Calculated properties

compound  system  theory  remark  Ead (negative values indicate attraction to the surface) [eV]
acetic acid adsorbed on amorphous SiO2 with 4.1 Si-CH3 per nm²  intact molecule, surface coverage 0.69 nm^-2  RPA@PBEsol//r²SCAN+rVV10  not checked against measurements; one small patch, and a learned potential made the glass; at best metastable, as a reacted form is lower in r2SCAN+rVV10  -0.45